rhombohedral O12 S3 Sc2 (R-3c) was studied in r2SCAN, where its ρ_calc equals 2.49 g/cm3, its formation energy with respect to competing phases equals -324 meV per atom and its cohesive energy per atom equals 5.25 eV/atom. In the lab, O12 S3 Sc2 (R-3) shows a density of 2.579 g/cm³.

rhombohedral Ca1 O3 Sn1 (R-3) (temperature: 300, mass of: Ca, mass: 87.6) was studied in Boltzmann equation in the hybrid HSE06, with Ca's mass set to 87.6, where its off-diagonal share of the phonon thermal conductivity at 300 K in an HSE06 BTE calculation with the mass of one atomic species changed equals 2.26 %, its four-phonon scattering fraction for heat-carrying phonons at 300 K (BTE, HSE06, one element's mass changed) equals 3.8 %, its κL-weighted median phonon MFP at 300 K (HSE06 BTE, one element's atomic mass modified) equals 90.1 nm, its lattice thermal conductivity along the a axis at 300 K from the Boltzmann transport equation using HSE06, with the mass of one element altered equals 11.63 W/mK, its lattice thermal conductivity along the b axis at 300 K from the Boltzmann transport equation in HSE06 with the atomic mass of one element changed equals 11.63 W/mK and its c-axis κL at 300 K (HSE06, phonon BTE, one element's mass modified) equals 8.92 W/mK.

Within G0W0 with spin-orbit coupling, cubic Be1 Se4 Zn3 (P-43m) is found to have a calculated band-gap energy of 3.27 eV.

Within r2SCAN, tetragonal Hf1 Si1 V1 (P4/nmm) is found to have a bulk elastic modulus of 172 GPa.

Zn5Se4S (I-4) was studied in r2SCAN+rVV10, where its modulus of elasticity in shear equals 31 GPa and its E equals 81 GPa.

orthorhombic ordered Mg0.75Zn0.25O (Pmn2_1) (temperature: 300, mass of: Zn, mass: 24.3) was studied in Boltzmann equation in the hybrid HSE06, with Zn's mass set to 24.3, where its average κL at 300 K (HSE06 BTE, one element's mass modified) equals 75.79 W/mK, its lattice thermal conductivity along the most conductive direction at 300 K from the Boltzmann transport equation (HSE06, atomic mass of one element changed) equals 82.36 W/mK, its lattice thermal conductivity along the least conductive direction at 300 K (BTE, HSE06, atomic mass of one element changed) equals 71.74 W/mK, its HSE06 BTE anisotropy factor of κ_lat (max/min over directions) at T = 300 K with the mass of one atomic species changed equals 1.15, its isotopically pure κ_lat at 300 K (orientational average, phonon BTE, HSE06, mass substitution on one element) equals 82.81 W/mK and its mean relative phonon linewidth at 300 K (BTE, HSE06, one element's mass changed) equals 0.48 %.

tetragonal Be1 Hg3 Te4 (I-42m) (temperature: 300) was studied in r2SCAN+rVV10, where its phonon thermal conductivity along the c axis at 300 K from r2SCAN Boltzmann transport calculations equals 0.61 W/mK.

tetragonal Ag1 Cd1 Cu1 Si1 Te4 (I-4) was studied in strained cells' levels (r2SCAN, without spin-orbit coupling), where its electron DP constant equals 5.9 eV.

cubic Be4 O7 W1 (F-43m) was studied in Slack's formula on r2SCAN's elastic constants, where its κL (Slack, 300 K) equals 20.88 W/mK.

Within a calculation of effective masses (r2SCAN on HSE06's structure, without spin-orbit coupling), tetragonal O9 Sb2 Sr1 Ta2 (I4/mmm) is found to have an electron density-of-states effective mass of 0.82 m_e, a m*_DOS,h of 5.50 m_e, an average hole effective mass of 3.76 m_e, a smallest vertical gap to the next band up among states near the conduction band edge of 0.00 eV, a m*e along the lightest axis of 0.41 m_e and a m*e along the heaviest axis of 3.67 m_e.

Within G0W0@PBEsol, cubic Fe1 Sb1 Zr1 (F-43m) is found to have a G0W0/PBEsol hot-electron lifetime at 2 eV of 7.1 fs, an electron inelastic mean free path at 2 eV (G0W0 on top of PBEsol) of 1.9 nm, an electron inelastic mean free path at 5 eV (G0W0 on top of PBEsol) of 1.4 nm, a G0W0/PBEsol hot-hole lifetime at 2 eV of 1.8 fs, a hole IMFP at 2 eV from PBEsol-based G0W0 of 0.5 nm and a λ_maj/λ_min for 2 eV electrons (G0W0/PBEsol) of 2.29.

Within B3LYP, chalcopyrite CuAlTe2 is found to have a magnetic moment per atom of 0.00 μB/atom.